DFT results

[mBEEF] Mo4S3Se3Te2 (Cm), neutral S vacancy (site 3 of 3), 24-atom cell, from the pure elements (remark: doubtful: it includes the strain energy of another functional's geometry): energy of formation = 3.0 eV
[r2SCAN meta-GGA] Ca₅P₃H (No. 193), neutral phosphorus vacancy, 36-atom cell, from the pure elements: energy of formation = 4.6 eV
[OFR2] Sc₃InAl₃N₇ (No. 8), neutral nitrogen vacancy (site 1 of 7), 42-atom cell, from the pure elements (remark: doubtful: it includes the strain energy of another functional's geometry): energy of formation = 3.7 eV
[DFT (PBEsol)] Sb₂SeTe₂ (No. 2), neutral antimony vacancy (next to 1 Se and 5 Te), 30-atom cell, from the pure elements (remark: doubtful: it includes the strain energy of another functional's geometry): energy of formation = 1.8 eV
[r2SCAN meta-GGA] zirconium monogermanide (ZrGe) (No. 63), neutral germanium self-interstitial, 24-atom cell, Zr-rich: energy of formation = 6.1 eV
[PET-OMAD-S (machine-learned potential)] Ca₂GeP₂ (No. 36), neutral interstitial lithium, 30-atom cell, from the pure elements: energy of formation = -0.3 eV
[PET-OMAD-S (machine-learned potential)] TiNbMo₁₄ (No. 65), neutral molybdenum vacancy (site 1 of 6), 32-atom cell, from the pure elements: energy of formation = 3.4 eV
[r2SCAN meta-GGA] K₂RuBr₆ (No. 12), neutral bromine vacancy (2-fold site), 36-atom cell, from the pure elements: energy of formation = 1.4 eV
[vdW-DF-cx] Ca₃LaAl₈ (No. 160), neutral aluminum vacancy (site 4 of 4), 48-atom cell, from the pure elements (remark: doubtful: it includes the strain energy of another functional's geometry): energy of formation = 1.6 eV
[r2SCAN meta-GGA] Al5P4Sb (Cm), neutral Al vacancy (site 3 of 5), 50-atom cell, from the pure elements: energy of formation = 3.4 eV
[DFT (PBEsol)] Fe₄CoAl₂ (No. 166), neutral iron-on-aluminum antisite defect, 28-atom cell, from the pure elements: energy of formation = 0.9 eV
[r2SCAN meta-GGA] Ca₂CoPt₃Si₄ (No. 115), neutral calcium self-interstitial, 30-atom cell, from the pure elements: energy of formation = 3.2 eV
[TM] YTaN₂O (No. 26), neutral yttrium vacancy, 40-atom cell, from the pure elements (remark: doubtful: it includes the strain energy of another functional's geometry): energy of formation = 9.7 eV
[DFT (PBEsol)] Ir₃RhSi₄ (No. 6), neutral silicon vacancy (site 3 of 4), 32-atom cell, from the pure elements: energy of formation = 3.6 eV
[r2SCAN+D3(BJ)] MgZn₅S₅Se (No. 8), neutral sulfur self-interstitial, 36-atom cell, from the pure elements (remark: doubtful: it includes the strain energy of another functional's geometry): energy of formation = 1.8 eV
[DFT-LDA] Ti5CN4 (I4/mmm), neutral Ti vacancy (next to 4 C and 2 N), 50-atom cell, from the pure elements (remark: doubtful: it includes the strain energy of another functional's geometry): energy of formation = 6.6 eV
[HSE06 hybrid DFT] Sc₂Se (No. 164), neutral scandium self-interstitial, 27-atom cell, Se-rich (remark: doubtful: it includes the strain energy of another functional's geometry): energy of formation = 3.8 eV
[r2SCAN meta-GGA] Mn₂FeB₂ (No. 127), neutral boron vacancy, 40-atom cell, from the pure elements: energy of formation = 1.9 eV
[DFT-LDA] Ga₂Al₄As₃Sb₃ (No. 156), neutral arsenic vacancy (next to 4 Al), 48-atom cell, from the pure elements (remark: doubtful: it includes the strain energy of another functional's geometry): energy of formation = 3.7 eV
[DFT (PBEsol)] Pt₅Pd₃ (No. 123), neutral palladium vacancy (site 2 of 2), 32-atom cell, Pt-rich: energy of formation = 1.2 eV
[r2SCAN meta-GGA] Ru₃GeSi₂ (No. 123), neutral ruthenium vacancy (14-fold site), 24-atom cell, from the pure elements: energy of formation = 2.0 eV
[LAK] PdSi2P3 (Imm2), neutral Si interstitial, 30-atom cell, from the pure elements (remark: doubtful: it includes the strain energy of another functional's geometry): energy of formation = 3.4 eV
[r2SCAN-L] ordered Cd₀.₅Zn₀.₅Se₀.₇₅Te₀.₂₅ (No. 6), neutral cadmium-on-tellurium antisite defect (next to 1 Cd and 3 Zn), 32-atom cell, from the pure elements (remark: doubtful: it includes the strain energy of another functional's geometry): energy of formation = 3.0 eV
[PET-MAD-S 1.6 (machine-learned potential)] Ca₆ZnAl (No. 12), neutral calcium vacancy (13-fold site), 32-atom cell, from the pure elements: energy of formation = 1.7 eV